Simulation summary

r2SCAN ΔSCF on r2SCAN+rVV10 geometries gives a surface Ti atom (bonded to 5 O, and to O of the adsorbate; 1.5 Å below the adsorbate-free surface's top heavy atom) beside the adsorbed product of the step O-H* + Ti(OMe)4 → O-Ti(OMe)3* + MeOH on hydroxylated anatase TiO2(001), with 4.7 terminal OH per nm² (coverage 0.78 per nm²) (remark: its lab check passed, but had no case like this; the real surface's full reconstruction is left out; the product may have lower forms; less sure for a transition metal in a compound) a Ti 2p3/2 binding energy shift relative to the substrate peak of -0.11 eV, an initial-state contribution to the Ti 2p3/2 core-level shift relative to the substrate peak of -0.14 eV and a core-hole screening contribution to the Ti 2p3/2 BE shift relative to the substrate signal of 0.03 eV.